DFT results

DFT (PBEsol) gives the (100) surface of Mg2CdZn2Se5 [Imm2] (4.1 Å film) an E_vac − E_VBM of 5.98 eV. HISS predicts that the CaAg2GaS4 (100) surface [No. 121] (10.2 Å thick) has a computed VBM–CBM gap of 0.00 eV. TM predicts that neutral Hf_{Bi} in MgHfNi2Bi2 [No. 43] (simulation box of 24 atoms) has a computed highest occupied to lowest unoccupied eigenvalue gap of 0.000 eV. HSE12 gives Sr_{Y} (14-fold site) in Y3ZrRh4 [No. 123] (on 1 of 12 sublattice sites) an electronic DOS in a window of about ±0.4 eV centered on the Fermi energy of 0.376 states/eV per atom. DFT (PBEsol) predicts that neutral V_{N} in CdHgC4N4S4 [No. 1] (pure-element reservoirs, 28-atom supercell) (remark: doubtful: it relaxed to a cell whose proportions differ from the given one's by over 8%) has a formation energy of 2.75 eV. hybrid DFT (HSE06) predicts that MgBe3C4N8 [No. 23] (remark: doubtful: it includes the strain energy of another functional's geometry) has a ΔE_mix vs. I-4m2 BeCN2 and I-4m2 MgCN2 of -4.771 meV per atom. DFT (r2SCAN) predicts that Sc4P3N [No. 221] has an incompressibility of 113 GPa. DFT (r2SCAN) gives In_{Ga} (site 1 of 3) in Sr2Pd3AuGa4 [No. 115] (on 1 of 16 sublattice sites) an electronic DOS in a window of about ±0.4 eV centered on the Fermi energy of 0.472 states/eV per atom. DFT (LDA) predicts that P_{Si} (site 1 of 2) in CsSiTe3 [No. 9] (on 1 of 8 sublattice sites) (remark: doubtful: it includes the strain energy of another functional's geometry) has a substitutional energy of 1.17 eV. DFT (r2SCAN) gives TaNbMnB4 [No. 44] an electronic DOS in a window of about ±0.2 eV centered on the Fermi energy of 0.242 states/eV per atom, a spin polarization around the Fermi energy of -13.42 % and a largest single-site spin moment (m_max) of 2.719 Bohr magnetons. DFT (r2SCAN) predicts that PdPt3Te8 [No. 148] (remark: doubtful: differences from other cells or methods may come from unequal k-meshes, smearings or other settings) has an isotropic shear modulus μ (Hill approximation) of 30.29 GPa, a Young's modulus E in the Hill approximation of 81.98 GPa, an elastic stiffness coefficient c11 of 131.4 GPa, an elastic stiffness coefficient c12 of 76.04 GPa, an elastic stiffness coefficient c13 of 71.77 GPa and an elastic stiffness coefficient c33 of 136.0 GPa. r2SCAN+rVV10 predicts that a freestanding sheet of Sc2CF2 [No. 164] (1L) has an E_vac − E_VBM of 5.16 eV. optB86b-vdW predicts that La2PbI2 [No. 164] (remark: without LO-TO splitting) has a highest-frequency Γ mode without LO–TO splitting of 144 cm^-1. N12 predicts that Hf_{Ta} (site 3 of 4) in Ta2WAlC2 [No. 156] (on 1 of 16 sublattice sites) (remark: doubtful: the cells may differ in a second way, such as a distortion that only some of them made, so their differences needn't come from the stated change) has an electronic DOS in a window of about ±0.4 eV centered on the Fermi energy of 0.354 states/eV per atom. r2SCAN+SOC predicts that the RuRh3 (0001) surface [No. 194] (4.3 Å thick) has a surface energy of 2.32 J m⁻². WC gives neutral V_{Ba} in Ba4GeP [No. 123] (simulation box of 24 atoms) (remark: doubtful: the average over energy may be far from the value at the Fermi level itself, and can even change the other way) an electronic DOS in a window of about ±0.4 eV centered on the Fermi energy of 0.714 states/eV per atom. DFT (r2SCAN) gives Mn substituting for Co in MoCoGa [F-43m] (1 in 8) (remark: doubtful) a substitutional energy of 1.18 eV. DFT (PBEsol) predicts that Sc6Sn2S [No. 164] has a cell volume per atom of 21.2 Å³ per atom. DFT (r2SCAN) gives Y3MnAl3Ge2 [No. 189] (remark: doubtful) a formation enthalpy of -0.72 eV/atom. DFT (r2SCAN) gives Sr4Pd6Cu2SnSb7 [P1] (close pair) a closest separation of the Sn atom pair of 3.896 Å. DFT (r2SCAN) predicts that Hf4AuC2P [No. 187] has a cell volume per atom of 15.8 Å³ per atom. HISS+SOC gives the Al3B2P4As (010) surface [No. 8] (3.6 Å thick) a computed min. direct gap of 2.784 eV. SCAN+rVV10 predicts that the RbBeF3 (001) surface [No. 19] (18.8 Å thick) has an electron affinity of 0.51 eV. r2SCAN+SOC gives the (001) surface of SnGe3 [Cmcm] (6.3 Å film, hydrogen-capped) a surface energy γ relative to the bulk crystal and gas-phase H2 of 0.350 J m⁻². hybrid DFT (HSE06) gives Pt3AgCu4 [No. 25] a cell volume per atom of 14.0 Å³ per atom. hybrid DFT (HSE06) predicts that the Ag5Al (10-10) surface [No. 189] (12.8 Å thick) (remark: doubtful) has an electronic DOS in a window of about ±0.2 eV centered on the Fermi energy of 0.233 states/eV per atom. DFT (r2SCAN) gives neutral S_{i} in La2GeS5 [No. 55] (simulation box of 32 atoms) a computed maximum gap around the Fermi energy of 0.284 eV and a computed highest occupied to lowest unoccupied eigenvalue gap of 0.284 eV. r2SCAN+rVV10 predicts that the SrMg2Cu2Sn2 (10-11) surface [No. 166] (11.5 Å thick) has an electronic DOS in a window of about ±0.2 eV centered on the Fermi energy of 0.329 states/eV per atom. DFT (PBEsol) predicts that Pb_{Ga} in LaGa2 [No. 227] (6.25% Pb-doped) has an electronic DOS in a window of about ±0.4 eV centered on the Fermi energy of 0.618 states/eV per atom. SOGGA gives the (001) surface of ScPdGa [Pnma] (7.5 Å film) (remark: doubtful: it includes the strain energy of another functional's geometry) a surface energy of 2.00 J m⁻². r2SCAN+rVV10 gives the Ti2Ni2Zn3 (10-11) surface [No. 166] (10.7 Å thick) a surface energy of 2.37 J m⁻². r2SCAN+D3(BJ) predicts that I substituting for Te in TiSTe [P2/m] (1 in 8) has an a-axis lattice constant of 6.203 Å, a lattice constant b of 3.514 Å, a lattice constant c of 6.479 Å, an average bond length at the dopant site (3 nearest neighbors) of 2.856 Å and a relative variation of the volume per atom of 0.850 %.